r2SCAN meta-GGA predicts that InPO4 [Cmmm] has a harmonic mean of the directional hole effective masses of 1.537 m_e.
DFT (PBEsol) predicts that BaPdAs2 (barium palladium arsenide) [Cmcm, #63] has a cell volume per atom of 23 Å³/atom.
r2SCAN meta-GGA gives RhNi2Al3 [P-3m1] a calculated E_gap of 0.0 eV.
r2SCAN meta-GGA predicts that MgGeN2 (magnesium germanium nitride) [P6_3/mmc, #194] has a harmonic mean of the directional hole effective masses of 1.079 m_e.
HSE06 hybrid DFT gives Ru2SrGeAs [I4mm, #107] (remark: without LO-TO splitting) a highest phonon wavenumber at q = 0 (without LO–TO splitting) of 288 cm⁻¹.
r2SCAN meta-GGA gives AcLuS3 [Cmcm] a cell volume per atom of 25 Å³/atom.
DFT (PBEsol) predicts that Y2BiTe (yttrium bismuth telluride) [R-3m, #166] has a θD from elastic constants of 229.8 K.
EDIP (force field) gives 2H-SiC [P63mc] (+4.5% shear strain between [1-100] and [0001]) a strain energy per atom of 9.210 meV/atom and a shear stress σs of 6.231 GPa.
HSEsol gives SnGeSi [P-3m1, #164] (remark: doubtful) a calculated E_gap of 0.2 eV.
PET-OMat-S+D3(BJ) (machine-learned potential) predicts that Al3Ga5TeSe7 [P3m1, #156] (-1.5% equibiaxial strain in (0001)) has a lowest Γ-point phonon frequency excluding acoustic modes (imaginary reported as negative) of 12.45 cm⁻¹.
TASK predicts that Be2ZnCdTe4 (beryllium zinc cadmium telluride) [Pc, #7] has a calculated smallest direct gap of 2.967 eV.
r2SCAN meta-GGA predicts that VFeSb (vanadium iron antimonide) [F-43m, #216] has a calculated E_gap of 0.6 eV.
DFT (PBEsol) predicts that CaRhZn2 [R3m] (remark: without LO-TO splitting) has a highest phonon wavenumber at q = 0 (without LO–TO splitting) of 242 cm⁻¹.
DFT (PBEsol) gives CdPbSSe [P3m1] a harmonic mean of the directional hole effective masses of 0.949 m_e.
rMS-RPBEl gives Cu2Al5 [C2/m] a calculated E_gap of 0.0 eV.
PET-OMat-S (machine-learned potential) predicts that Ga2GeS [R-3m, #166] (lattice fixed to that of Sc2GeS) has a lowest Γ-point phonon frequency excluding acoustic modes (imaginary reported as negative) of 59.11 cm⁻¹.
HSE06 hybrid DFT predicts that YSH [P6_3/mmc, #194] (-1% equibiaxial strain in (11-20)) has a cell volume per atom of 15 Å³/atom.
r2SCAN meta-GGA gives LuSbTe [I4/mmm, #139] a calculated E_gap of 0.0 eV.
LAK gives VIrGa intermetallic [P-62m, #189] (remark: doubtful: it includes the strain energy of another functional's geometry) a heat of formation of -0.6 eV atom⁻¹.
r2SCAN meta-GGA predicts that In2O3 [P63/mmc] (at 4 GPa) has a lowest Γ-point phonon frequency excluding acoustic modes (imaginary reported as negative) of 69.20 cm⁻¹.
DFT (PBEsol) gives CdZn2Te3 [Cmc21] a polycrystalline shear wave velocity of 1.828 km s⁻¹ and a θD from elastic constants of 196.2 K.
r²SCAN+D3(BJ)-ATM+SOC gives GaAl3GeAs2Se [Cm, #8] a calculated E_gap of 1.5 eV.
PET-MAD-S 1.6 (machine-learned potential) gives IrAg2CuAl4 intermetallic [P3m1, #156] (uniaxially strained by -1.6% along [11-20]) a cell volume per atom of 16 Å³/atom.
r2SCAN meta-GGA gives LaLuAg2Cu2Zn6 [Imm2] a heat of formation of -0.3 eV atom⁻¹.